{"formula": "Σ5 (210)[001] symmetric tilt CSL boundary in L1₂ Al₃Sc with Al substituted by S", "case": "Al-site substitution, d = 2.2 Å from the GB plane, GB area per solute 1.12 nm²", "xc": "DFT-r2SCAN", "remark": "not checked against measurements", "energy of the segregated solute minus that of the solute on a substitutional site in bulk Al₃Sc [eV]": -1.30}